Calculated properties

At the DFT-LDA level, orthorhombic intermetallic TiV (Cmmm) shows a N(E) within ~0.2 eV of EF of 2.082 states/eV per atom and an average Fermi velocity of 2.968 10⁵ m/s.

At the DFT (PBE) level, a nanosheet of LaTe3 (lanthanum tritelluride) (-1% biaxial strain in its plane) shows a mean in-plane 2D stress (positive = tensile) of -1.800 N/m.

At the r²SCAN+rVV10 level, rhombohedral intermetallic AgIn (R-3m) (+1% biaxial strain in the (0001) plane) shows a N(E) within ~0.2 eV of EF of 0.325 states/eV per atom and an average Fermi velocity of 12.63 10⁵ m/s.

At the rev-vdW-DF2 level, NbSnSe2Te2 (P2/m) shows an atomic volume of 29 Å³/atom.